Computed values

## InTiS<sub>2</sub> [P3m1]
r2SCAN+rVV10 results
small-sphere absorption in water over the 400–700 nm range: 27 μm²/μm³
small-sphere absorption in water over the 700–1350 nm range: 5.5 μm²/μm³

## Hf<sub>2</sub>RhGe<sub>2</sub> [C2/m]
DFT (r2SCAN) results
small-sphere absorption in water over the 400–700 nm range: 13 μm²/μm³
small-sphere absorption in water over the 700–1350 nm range: 5.2 μm²/μm³